Relaxed structures from a DFT study of the etch step *Al + *NH2 + HBr(g) → *Al-Br + NH3(g) (HBr turning NH2 into NH3; once the site has reacted with 1 HBr) on AlN(10-10), with one NH2 on each top Al and one H on each top N

They can include metastable forms, forms that only their symmetry keeps from distorting, and reference structures, such as a clean host or a free molecule. Many lattices were held, and may come from another functional. Learned potentials proposed many of the starting structures, and made any amorphous part.

A slab (48 Al, 1 Br, 37 H and 60 N atoms), relaxed in r2SCAN+rVV10 with the first 72 atoms held:
146
Lattice="10.556 0 0 -4.6852 8.7729 0 0 0 27.5" pbc="T T F"
H 1.182 0.505 6
H 3.919 1.971 6
H 6.657 3.428 6
H -1.161 4.895 6
H 1.577 6.352 6
H 4.315 7.818 6
H 2.739 0.37 6.476
H 5.476 1.83 6.475
H 8.215 3.294 6.476
H 0.396 4.754 6.476
H 3.135 6.218 6.476
H 5.872 7.679 6.476
N 1.778 0.233 6.77
N 4.515 1.695 6.77
N 7.253 3.156 6.77
N -0.566 4.62 6.77
N 2.173 6.081 6.771
N 4.91 7.544 6.77
H 8.093 1.277 7.665
H 0.274 2.738 7.665
H 3.012 4.201 7.665
H 5.75 5.662 7.665
H -2.068 7.125 7.665
H 0.67 8.586 7.665
Al 1.391 0.721 8.49
Al 4.128 2.183 8.49
Al 6.866 3.645 8.49
Al -0.952 5.107 8.49
Al 1.786 6.569 8.49
Al 4.524 8.031 8.49
N 8.298 0.921 8.607
N 0.48 2.384 8.607
N 3.218 3.846 8.607
N 5.956 5.308 8.607
N -1.863 6.77 8.607
N 0.875 8.232 8.607
N 3.023 0.95 9.423
N 5.761 2.412 9.423
N -2.057 3.875 9.423
N 0.681 5.337 9.423
N 3.418 6.799 9.423
N -4.4 8.261 9.423
Al 6.633 0.752 9.457
Al 9.371 2.214 9.457
Al 1.553 3.676 9.457
Al 4.29 5.138 9.457
Al 7.028 6.6 9.457
Al -0.79 8.062 9.457
Al 0.003 0.001 11.213
N 6.924 0.212 11.232
Al 2.741 1.463 11.213
N -0.894 1.674 11.232
Al 5.479 2.925 11.213
N 1.843 3.136 11.232
Al -2.339 4.387 11.213
N 4.581 4.598 11.232
Al 0.398 5.849 11.213
N -3.237 6.06 11.232
Al 3.136 7.311 11.213
N -0.499 7.522 11.232
Al 5.278 0.001 12.131
N 1.648 0.213 12.116
Al 8.016 1.463 12.131
N 4.386 1.676 12.116
Al 0.198 2.925 12.131
N 7.124 3.138 12.116
Al 2.936 4.387 12.131
N -0.694 4.6 12.116
Al 5.673 5.849 12.131
N 2.043 6.062 12.116
Al -2.145 7.311 12.131
N 4.781 7.524 12.116
Al 1.374 0.724 13.905
N 8.286 0.937 13.912
Al 4.12 2.187 13.897
N 0.476 2.403 13.915
Al 6.831 3.665 13.898
N 3.231 3.867 13.908
Al -0.979 5.131 13.896
N 5.962 5.347 13.941
Al 1.769 6.597 13.892
N -1.87 6.799 13.943
Al 4.497 8.033 13.893
N 0.853 8.254 13.943
Al 6.642 0.732 14.833
N 3.032 0.93 14.791
Al 9.364 2.212 14.786
N 5.756 2.411 14.804
Al 1.576 3.674 14.782
N 8.475 3.881 14.777
Al 4.31 5.123 14.832
N 0.681 5.342 14.754
N 3.407 6.793 14.799
N 6.142 8.239 14.786
Al -3.49 6.577 14.887
Al -0.782 8.016 14.895
Al 10.404 0.06 16.493
Al 2.776 1.579 16.513
Al 0.449 5.839 16.531
N 6.909 0.212 16.616
N 9.601 1.712 16.567
Al 5.461 2.949 16.585
N 1.878 3.184 16.554
Al 8.206 4.364 16.561
N 4.607 4.619 16.618
Al 3.107 7.329 16.58
N -3.166 6.073 16.742
N -0.524 7.454 16.747
H -2.719 8.276 16.948
N 1.525 0.381 17.223
N -0.64 4.539 17.29
N 4.402 1.632 17.411
N 7.115 3.124 17.44
N 2.072 6.02 17.419
N 4.778 7.522 17.402
Al 0.243 2.893 17.451
Al 8 1.453 17.558
Al 2.971 4.373 17.562
Al 5.688 5.862 17.581
Al 0.607 8.742 17.608
Al -1.814 6.714 18.014
H 1.535 0.381 18.251
H 4.144 2.035 18.334
H -0.654 4.781 18.307
H 1.814 6.424 18.339
H 4.587 7.909 18.342
H 6.886 3.485 18.376
N 0.461 2.598 19.221
N 3.364 3.744 19.211
N 1.134 8.164 19.242
N 8.429 0.958 19.256
N 5.878 5.422 19.34
H -2.03 4.647 19.529
N -1.612 5.57 19.465
H 2.096 8.278 19.538
H 9.32 1.354 19.558
H 1.139 1.994 19.665
H 4.247 3.938 19.665
H 6.717 5.752 19.804
H 0.109 3.251 19.91
H 2.652 3.533 19.893
H 5.1 5.656 19.948
Br -2.058 8.448 19.918
H 7.765 1.087 20.01
H 0.532 8.133 20.051
H -1.633 5.986 20.386

A slab (48 Al, 1 Br, 37 H and 60 N atoms), relaxed in r2SCAN+rVV10 with the first 72 atoms held:
146
Lattice="10.556 0 0 -4.6852 8.7729 0 0 0 27.5" pbc="T T F"
H 1.182 0.505 6
H 3.919 1.971 6
H 6.657 3.428 6
H -1.161 4.895 6
H 1.577 6.352 6
H 4.315 7.818 6
H 2.739 0.37 6.476
H 5.476 1.83 6.475
H 8.215 3.294 6.476
H 0.396 4.754 6.476
H 3.135 6.218 6.476
H 5.872 7.679 6.476
N 1.778 0.233 6.77
N 4.515 1.695 6.77
N 7.253 3.156 6.77
N -0.566 4.62 6.77
N 2.173 6.081 6.771
N 4.91 7.544 6.77
H 8.093 1.277 7.665
H 0.274 2.738 7.665
H 3.012 4.201 7.665
H 5.75 5.662 7.665
H -2.068 7.125 7.665
H 0.67 8.586 7.665
Al 1.391 0.721 8.49
Al 4.128 2.183 8.49
Al 6.866 3.645 8.49
Al -0.952 5.107 8.49
Al 1.786 6.569 8.49
Al 4.524 8.031 8.49
N 8.298 0.921 8.607
N 0.48 2.384 8.607
N 3.218 3.846 8.607
N 5.956 5.308 8.607
N -1.863 6.77 8.607
N 0.875 8.232 8.607
N 3.023 0.95 9.423
N 5.761 2.412 9.423
N -2.057 3.875 9.423
N 0.681 5.337 9.423
N 3.418 6.799 9.423
N -4.4 8.261 9.423
Al 6.633 0.752 9.457
Al 9.371 2.214 9.457
Al 1.553 3.676 9.457
Al 4.29 5.138 9.457
Al 7.028 6.6 9.457
Al -0.79 8.062 9.457
Al 0.003 0.001 11.213
N 6.924 0.212 11.232
Al 2.741 1.463 11.213
N -0.894 1.674 11.232
Al 5.479 2.925 11.213
N 1.843 3.136 11.232
Al -2.339 4.387 11.213
N 4.581 4.598 11.232
Al 0.398 5.849 11.213
N -3.237 6.06 11.232
Al 3.136 7.311 11.213
N -0.499 7.522 11.232
Al 5.278 0.001 12.131
N 1.648 0.213 12.116
Al 8.016 1.463 12.131
N 4.386 1.676 12.116
Al 0.198 2.925 12.131
N 7.124 3.138 12.116
Al 2.936 4.387 12.131
N -0.694 4.6 12.116
Al 5.673 5.849 12.131
N 2.043 6.062 12.116
Al -2.145 7.311 12.131
N 4.781 7.524 12.116
Al 1.375 0.725 13.905
N 8.284 0.933 13.911
Al 4.121 2.192 13.895
N 0.477 2.404 13.917
Al 6.828 3.662 13.895
N 3.229 3.87 13.912
Al -0.977 5.129 13.895
N 5.961 5.345 13.941
Al 1.771 6.598 13.895
N -1.869 6.798 13.939
Al 4.498 8.032 13.895
N 0.854 8.255 13.941
Al 6.64 0.731 14.833
N 3.036 0.936 14.786
Al 9.363 2.206 14.786
N 5.754 2.411 14.809
Al 1.571 3.68 14.787
N 8.472 3.874 14.757
Al 4.311 5.124 14.834
N 0.681 5.349 14.757
N 3.409 6.795 14.809
N 6.145 8.234 14.786
Al -3.487 6.574 14.885
Al -0.783 8.018 14.885
Al 10.419 0.046 16.5
Al 2.778 1.6 16.502
Al 8.217 4.353 16.542
Al 0.425 5.828 16.541
N 6.898 0.206 16.623
N 9.597 1.684 16.562
Al 5.467 2.953 16.591
N 1.875 3.195 16.563
N 4.605 4.62 16.623
Al 3.117 7.335 16.591
N -3.162 6.068 16.737
N -0.54 7.466 16.736
H -2.683 8.297 16.908
N 1.55 0.392 17.201
N -0.647 4.511 17.264
N 4.39 1.651 17.425
N 7.126 3.116 17.426
N 2.059 6.046 17.426
N 4.797 7.507 17.425
Al 0.22 2.885 17.452
Al 7.999 1.446 17.556
Al 2.962 4.392 17.556
Al 5.699 5.841 17.591
Al 0.59 8.749 17.59
Al -1.832 6.736 17.993
H 1.558 0.374 18.232
H -0.782 4.768 18.33
H 4.18 2.049 18.359
H 6.984 3.519 18.363
H 1.803 6.388 18.363
H 4.584 7.903 18.358
N 0.4 2.55 19.218
N 8.352 0.882 19.251
N 3.235 3.786 19.252
N 5.99 5.295 19.301
N 0.88 8.204 19.301
N -1.259 5.664 19.428
H 9.204 1.309 19.612
H 2.407 3.314 19.612
H 0.816 1.77 19.708
H 5.445 4.541 19.7
H 1.811 8.237 19.698
H 0.043 3.219 19.888
H 7.642 0.988 19.965
H 3.54 4.437 19.965
H -2.046 5.397 20.013
H 6.194 5.969 20.03
H -0.603 6.173 20.014
Br -2.634 8.24 20.012
H 0.21 8.416 20.031

A slab (48 Al, 2 Br, 35 H and 59 N atoms), relaxed in r2SCAN+rVV10 with the first 72 atoms held:
144
Lattice="10.556 0 0 -4.6852 8.7729 0 0 0 27.5" pbc="T T F"
H 1.182 0.505 6
H 3.919 1.971 6
H 6.657 3.428 6
H -1.161 4.895 6
H 1.577 6.352 6
H 4.315 7.818 6
H 2.739 0.37 6.476
H 5.476 1.83 6.475
H 8.215 3.294 6.476
H 0.396 4.754 6.476
H 3.135 6.218 6.476
H 5.872 7.679 6.476
N 1.778 0.233 6.77
N 4.515 1.695 6.77
N 7.253 3.156 6.77
N -0.566 4.62 6.77
N 2.173 6.081 6.771
N 4.91 7.544 6.77
H 8.093 1.277 7.665
H 0.274 2.738 7.665
H 3.012 4.201 7.665
H 5.75 5.662 7.665
H -2.068 7.125 7.665
H 0.67 8.586 7.665
Al 1.391 0.721 8.49
Al 4.128 2.183 8.49
Al 6.866 3.645 8.49
Al -0.952 5.107 8.49
Al 1.786 6.569 8.49
Al 4.524 8.031 8.49
N 8.298 0.921 8.607
N 0.48 2.384 8.607
N 3.218 3.846 8.607
N 5.956 5.308 8.607
N -1.863 6.77 8.607
N 0.875 8.232 8.607
N 3.023 0.95 9.423
N 5.761 2.412 9.423
N -2.057 3.875 9.423
N 0.681 5.337 9.423
N 3.418 6.799 9.423
N -4.4 8.261 9.423
Al 6.633 0.752 9.457
Al 9.371 2.214 9.457
Al 1.553 3.676 9.457
Al 4.29 5.138 9.457
Al 7.028 6.6 9.457
Al -0.79 8.062 9.457
Al 0.003 0.001 11.213
N 6.924 0.212 11.232
Al 2.741 1.463 11.213
N -0.894 1.674 11.232
Al 5.479 2.925 11.213
N 1.843 3.136 11.232
Al -2.339 4.387 11.213
N 4.581 4.598 11.232
Al 0.398 5.849 11.213
N -3.237 6.06 11.232
Al 3.136 7.311 11.213
N -0.499 7.522 11.232
Al 5.278 0.001 12.131
N 1.648 0.213 12.116
Al 8.016 1.463 12.131
N 4.386 1.676 12.116
Al 0.198 2.925 12.131
N 7.124 3.138 12.116
Al 2.936 4.387 12.131
N -0.694 4.6 12.116
Al 5.673 5.849 12.131
N 2.043 6.062 12.116
Al -2.145 7.311 12.131
N 4.781 7.524 12.116
Al 1.363 0.737 13.907
N 8.3 0.932 13.912
Al 4.12 2.204 13.9
N 0.479 2.407 13.917
Al 6.837 3.656 13.896
N 3.214 3.865 13.921
Al -0.985 5.121 13.893
N 5.953 5.333 13.922
Al 1.77 6.599 13.888
N -1.874 6.799 13.929
Al 4.498 8.03 13.895
N 0.864 8.269 13.928
N 0.678 5.335 14.746
N 3 0.959 14.838
Al 9.383 2.185 14.813
N 5.76 2.4 14.795
Al 1.562 3.669 14.815
N 8.488 3.857 14.781
Al 4.313 5.114 14.846
N 3.406 6.792 14.798
Al -0.785 8.05 14.828
N -4.388 8.237 14.803
Al 6.668 0.736 14.857
Al 7.048 6.554 14.873
Al 2.807 1.663 16.538
Al 8.148 4.358 16.548
Al 0.414 5.889 16.482
Al 5.695 8.734 16.507
N 6.943 0.25 16.644
N -0.858 1.647 16.569
Al 5.513 2.958 16.572
N 1.811 3.196 16.645
N 4.58 4.557 16.597
Al 3.107 7.365 16.569
N -0.49 7.536 16.607
N 7.306 6.028 16.658
N -0.706 4.653 17.31
N 4.413 1.702 17.415
N 2 6.09 17.385
N 4.773 7.453 17.41
Al 5.294 0.018 17.529
N 7.144 3.08 17.457
Al 0.12 2.954 17.582
Al 2.957 4.473 17.646
Al -1.897 6.848 17.62
Al 8.162 1.51 17.82
Al 5.528 5.755 17.82
Br 1.625 0.233 18.213
H 6.972 3.601 18.345
H -0.719 4.95 18.292
H 1.771 6.403 18.332
H 4.493 7.91 18.313
H 4.234 1.934 18.396
N -1.066 2.532 19.023
N 3.987 5.243 19.053
N 8.116 0.305 19.247
N 6.572 5.286 19.29
N -1.324 6.524 19.33
N 0.515 8.61 19.349
H 2.638 8.459 19.357
H 7.45 5.753 19.458
H -1.39 3.328 19.564
H 3.499 5.949 19.598
H -0.653 1.914 19.714
H 4.293 4.568 19.746
Br 1.804 3.321 19.778
H 5.629 0.586 19.881
H -1.137 7.354 19.88
H 0.661 7.752 19.863
H -1.487 5.752 19.96
H 8.37 0.627 20.172
H 6.088 5.295 20.179

A slab (48 Al, 2 Br, 35 H and 59 N atoms), relaxed in r2SCAN+rVV10 with the first 72 atoms held:
144
Lattice="10.556 0 0 -4.6852 8.7729 0 0 0 27.5" pbc="T T F"
H 1.182 0.505 6
H 3.92 1.971 6
H 6.657 3.428 6
H -1.161 4.895 6
H 1.577 6.352 6
H 4.315 7.818 6
H 2.739 0.37 6.476
H 5.476 1.83 6.475
H 8.215 3.294 6.476
H 0.396 4.754 6.476
H 3.135 6.218 6.476
H 5.872 7.679 6.476
N 1.778 0.233 6.77
N 4.515 1.695 6.77
N 7.253 3.156 6.77
N -0.566 4.62 6.77
N 2.173 6.081 6.771
N 4.91 7.544 6.77
H 8.093 1.277 7.665
H 0.274 2.738 7.665
H 3.012 4.201 7.665
H 5.75 5.662 7.665
H -2.068 7.125 7.665
H 0.67 8.586 7.665
Al 1.391 0.721 8.49
Al 4.128 2.183 8.49
Al 6.866 3.645 8.49
Al -0.952 5.107 8.49
Al 1.786 6.569 8.49
Al 4.524 8.031 8.49
N 8.298 0.921 8.608
N 0.48 2.384 8.607
N 3.218 3.846 8.607
N 5.956 5.308 8.607
N -1.863 6.77 8.607
N 0.875 8.232 8.607
N 3.023 0.95 9.423
N 5.761 2.412 9.423
N -2.057 3.875 9.423
N 0.681 5.337 9.423
N 3.418 6.799 9.423
N -4.4 8.261 9.423
Al 6.633 0.752 9.457
Al 9.371 2.214 9.457
Al 1.553 3.676 9.457
Al 4.29 5.138 9.457
Al 7.028 6.6 9.457
Al -0.79 8.062 9.457
Al 0.003 0.001 11.213
N 6.924 0.212 11.232
Al 2.741 1.463 11.213
N -0.894 1.674 11.232
Al 5.479 2.925 11.213
N 1.844 3.136 11.232
Al -2.339 4.387 11.213
N 4.581 4.598 11.232
Al 0.398 5.849 11.213
N -3.237 6.06 11.232
Al 3.136 7.311 11.213
N -0.499 7.522 11.232
Al 5.278 0.001 12.131
N 1.648 0.214 12.116
Al 8.016 1.463 12.131
N 4.386 1.676 12.116
Al 0.198 2.925 12.131
N 7.124 3.138 12.116
Al 2.936 4.387 12.131
N -0.694 4.6 12.116
Al 5.673 5.849 12.131
N 2.043 6.062 12.116
Al -2.145 7.311 12.131
N 4.781 7.524 12.116
Al 1.364 0.734 13.909
N 8.297 0.935 13.919
Al 4.122 2.194 13.898
N 0.474 2.403 13.913
Al 6.84 3.663 13.893
N 3.217 3.86 13.916
Al -0.972 5.127 13.9
N 5.953 5.343 13.924
Al 1.769 6.593 13.899
N -1.872 6.798 13.924
Al 4.496 8.034 13.906
N 0.863 8.26 13.924
Al 6.653 0.724 14.84
N 3.009 0.932 14.814
Al 9.379 2.201 14.808
N 5.767 2.404 14.787
Al 1.56 3.666 14.801
N 8.487 3.867 14.769
Al 4.303 5.12 14.827
N 0.684 5.338 14.776
N 3.407 6.794 14.809
Al -0.774 8.026 14.843
N -4.401 8.26 14.839
Al -3.503 6.578 14.851
Al 2.831 1.625 16.514
Al 8.194 4.369 16.542
Al 10.363 0.008 16.556
N 6.922 0.196 16.625
N 9.646 1.693 16.601
Al 5.5 2.96 16.564
N 1.817 3.146 16.587
N 4.588 4.591 16.594
Al 0.445 5.859 16.559
N -3.223 6.05 16.632
Al 3.102 7.305 16.61
N -0.481 7.502 16.622
N -0.696 4.615 17.328
N 4.435 1.681 17.369
N 7.149 3.111 17.419
N 2.062 6.01 17.448
N 4.775 7.455 17.437
Al 0.162 2.955 17.547
Al 5.27 0.003 17.58
Al 8.004 1.434 17.601
Al 2.965 4.349 17.571
Al 5.679 5.796 17.573
Al -1.907 6.899 17.667
Br 1.634 0.278 18.206
H 4.215 2.107 18.302
H -0.869 4.926 18.314
H 6.99 3.509 18.361
H 4.558 7.825 18.384
H 2.017 6.276 18.462
N 8.365 0.843 19.245
N 3.269 3.549 19.182
N 0.188 2.824 19.341
N 5.986 5.178 19.252
N -1.714 6.289 19.341
N 0.434 8.478 19.338
H 2.429 3.06 19.492
H 5.355 4.436 19.546
H 7.821 0.151 19.754
H -2.452 5.753 19.783
H 0.992 7.792 19.849
H 5.064 0.524 19.936
H 8.838 1.445 19.904
H 0.327 2.028 19.942
H 0.155 3.657 19.916
H 3.432 4.231 19.928
H 5.927 5.856 20.008
H -1.176 6.833 20.004
Br 2.904 6.555 20.62

A slab (48 Al, 2 Br, 35 H and 59 N atoms), relaxed in r2SCAN+rVV10 with the first 72 atoms held:
144
Lattice="10.556 0 0 -4.6852 8.7729 0 0 0 27.5" pbc="T T F"
H 1.182 0.505 6
H 3.919 1.971 6
H 6.657 3.428 6
H -1.161 4.895 6
H 1.577 6.352 6
H 4.315 7.818 6
H 2.739 0.37 6.476
H 5.476 1.83 6.475
H 8.215 3.294 6.476
H 0.396 4.754 6.476
H 3.135 6.218 6.476
H 5.872 7.679 6.476
N 1.778 0.233 6.77
N 4.515 1.695 6.77
N 7.253 3.156 6.77
N -0.566 4.62 6.77
N 2.173 6.081 6.771
N 4.91 7.544 6.77
H 8.093 1.277 7.665
H 0.274 2.738 7.665
H 3.012 4.201 7.665
H 5.75 5.662 7.665
H -2.068 7.125 7.665
H 0.67 8.586 7.665
Al 1.391 0.721 8.49
Al 4.128 2.183 8.49
Al 6.866 3.645 8.49
Al -0.952 5.107 8.49
Al 1.786 6.569 8.49
Al 4.524 8.031 8.49
N 8.298 0.921 8.607
N 0.48 2.384 8.607
N 3.218 3.846 8.607
N 5.956 5.308 8.607
N -1.863 6.77 8.607
N 0.875 8.232 8.607
N 3.023 0.95 9.423
N 5.761 2.412 9.423
N -2.057 3.875 9.423
N 0.681 5.337 9.423
N 3.418 6.799 9.423
N -4.4 8.261 9.423
Al 6.633 0.752 9.457
Al 9.371 2.214 9.457
Al 1.553 3.676 9.457
Al 4.29 5.138 9.457
Al 7.028 6.6 9.457
Al -0.79 8.062 9.457
Al 0.003 0.001 11.213
N 6.924 0.212 11.232
Al 2.741 1.463 11.213
N -0.894 1.674 11.232
Al 5.479 2.925 11.213
N 1.843 3.136 11.232
Al -2.339 4.387 11.213
N 4.581 4.598 11.232
Al 0.398 5.849 11.213
N -3.237 6.06 11.232
Al 3.136 7.311 11.213
N -0.499 7.522 11.232
Al 5.278 0.001 12.131
N 1.648 0.213 12.116
Al 8.016 1.463 12.131
N 4.386 1.676 12.116
Al 0.198 2.925 12.131
N 7.124 3.138 12.116
Al 2.936 4.387 12.131
N -0.694 4.6 12.116
Al 5.673 5.849 12.131
N 2.043 6.062 12.116
Al -2.145 7.311 12.131
N 4.781 7.524 12.116
Al 1.387 0.745 13.912
N 8.275 0.924 13.918
Al 4.107 2.188 13.919
N 0.484 2.392 13.906
Al 6.86 3.65 13.913
N 3.223 3.87 13.925
Al -0.959 5.103 13.914
N 5.95 5.336 13.934
Al 1.748 6.582 13.91
N -1.869 6.78 13.899
Al 4.482 8.043 13.921
N 0.877 8.265 13.893
Al -3.548 6.676 14.646
Al 6.628 0.727 14.838
N 3.015 0.935 14.804
Al 9.417 2.116 14.787
N 5.764 2.424 14.814
Al 1.567 3.642 14.825
N -2.031 3.809 14.785
Al 4.288 5.124 14.846
N 0.682 5.305 14.793
N 3.398 6.794 14.822
Al -0.764 8.034 14.832
N -4.427 8.302 14.855
N -0.379 7.511 16.504
N 6.887 0.222 16.649
Al 2.687 1.425 16.616
N 9.585 1.742 16.643
Al 5.479 2.971 16.587
N 1.83 3.102 16.584
Al -2.029 3.885 16.623
N 4.549 4.607 16.649
Al 0.381 5.881 16.58
Al 3.079 7.355 16.588
Al 0.056 0.069 16.734
Br -3.041 6.163 16.903
N 4.385 1.711 17.373
Al 0.477 8.771 17.438
N 7.129 3.059 17.504
Al 2.877 4.296 17.537
N -0.542 4.513 17.476
N 2.081 6.023 17.455
N 4.734 7.565 17.479
N 1.587 0.421 17.694
Al 7.98 1.361 17.652
Al 0.312 2.777 17.681
Al 5.302 5.839 17.804
H 4.193 2.073 18.318
H 6.977 3.497 18.419
H -0.85 4.925 18.367
H 1.895 6.282 18.427
H 4.456 8.007 18.388
Al -2.158 8.398 19.103
N -0.114 8.492 19.216
N 8.156 0.655 19.316
N 3.076 3.709 19.253
N -0.023 2.575 19.443
N 5.59 5.267 19.472
H -2.916 5.972 19.526
H 2.409 3.021 19.596
H 0.032 7.581 19.648
N -2.156 6.631 19.651
H 7.382 0.253 19.829
H 5.128 4.422 19.786
H 4.812 0.413 19.921
H 8.758 1.169 19.95
H 0.419 1.865 20.014
H -0.143 3.398 20.022
H 3.204 4.367 20.012
H 5.757 5.879 20.26
H -1.976 6.621 20.654
Br 2.229 0.746 21.202
